Crystal & Theory & Remark & Result \\
\hline
dissociation of adsorbed H2O into adsorbed OH and H on Rh(100) & harmonic transition-state theory on optB88-vdW//rev-vdW-DF2 & the same calculation in rev-vdW-DF2 missed its lab check on barriers & log10 of the rate constant of the forward reaction in s⁻¹ at 200 °C 6.7; log10 of the rate constant of the forward reaction in s⁻¹ at 300 °C 7.6; log10 of the rate constant of the forward reaction in s⁻¹ at 400 °C 8.2; common logarithm of the rate constant of the back reaction in s⁻¹ per site, at 300 °C and unit coverages 5.2; log10 γ at 300 °C, γ = reaction probability per gas-surface collision -2.8 \\
Al(CH3CH(CH2)CH3)2* + RuCl4* → Al(CH3CH(CH2)CH3)2Cl* + RuCl3* on the Al/Ru-terminated RuAl(110) surface & harmonic transition-state theory on rev-vdW-DF2 & this method missed its lab check on barriers & common logarithm of the rate constant of the forward reaction in s⁻¹ per site, at 200 °C and unit coverages 3.9; common logarithm of the rate constant of the forward reaction in s⁻¹ per site, at 300 °C and unit coverages 5.4; common logarithm of the rate constant of the forward reaction in s⁻¹ per site, at 400 °C and unit coverages 6.4; common logarithm of the rate constant of the back reaction in s⁻¹ per site, at 300 °C and unit coverages 6.6 \\